Simulation summary

At the r2SCAN+rVV10 level, a free-standing (111) film of 8 cation layers cut from non-polar orthorhombic (Pbcn) Hf0.5Zr0.5O2 (indexed on a 4.9 × 5.7 × 5.2 Å cell, Hf and Zr in alternate planes, bare) (remark: this method missed its lab check; it may have no barrier to the lower form; only metastable) shows an expansion (+) or contraction (−) of the 7–8 cation layer spacing relative to bulk (numbering starts at the face with the higher vacuum level) of -0.2 %.